Simulation summary

r²SCAN+rVV10 gives the etch step *Zn + *OH + HI(g) → *Zn-I + H2O(g) (HI turning OH into H2O) on wurtzite-phase ZnO(0001) with a bridging OH density of 5.6 nm⁻² (in-plane cell area of 1.08 nm²) (remark: the polar slab has an unscreened field) a final-state length of the newly formed Zn–I bond of 2.78 Å.